Q: What does PBEsol + transition-state theory with r²SCAN vibrations give for the Si adatom on the Si-terminated (101) surface of C11b WSi2 (ideal surface with the energetically preferred termination) (remark: the same calculation in r2SCAN missed its lab check on pure metals' adatoms; this ideal face wouldn't be stable in equilibrium)?
A: The log10 of the defect diffusion coefficient along [010] in cm²/s at 300 °C is -7.5.

Task: estimate the RPBE + transition-state theory with r²SCAN vibrations result for an isolated Ti adatom on C54-structured TiSi2(011) with Si termination (top atoms shifted to the lowest form found in the cut's own cell, with a the shortest axis and c the longest) (remark: the same calculation in r2SCAN missed its lab check on pure metals' adatoms; its lowest form is Si vacancy plus Si adatom plus Ti adatom; a lower path may exist; a lower form of the defect may exist; uses lower magnetic states in which it wasn't relaxed; this form of the face wouldn't be stable in equilibrium).
Answer: lg D_defect (D in cm²/s, 300 °C, ⊥ [-100]) -12.9, log10 of the surface diffusion coefficient for mass transport times layer thickness, δD_s in cm³/s, at 100 °C across [-100] for the stoichiometric crystal -32.3, log10 of the surface diffusion coefficient for mass transport times layer thickness, δD_s in cm³/s, at 300 °C across [-100] for the stoichiometric crystal -24.5 and log10 of the surface diffusion coefficient for mass transport times layer thickness, δD_s in cm³/s, at 400 °C across [-100] for the stoichiometric crystal -22.3

Q: What does PBEsol + transition-state theory with r²SCAN vibrations give for interstitial Mo in molybdenum disilicide in I4/mmm (remark: the same calculation in r2SCAN missed its lab check on diffusion in compounds; its lowest form is Mo on Si's site plus Si interstitial; a lower path may exist)?
A: The log₁₀(Dd / cm² s⁻¹) of the defect itself at 300 °C, perpendicular to the c axis is -11.5.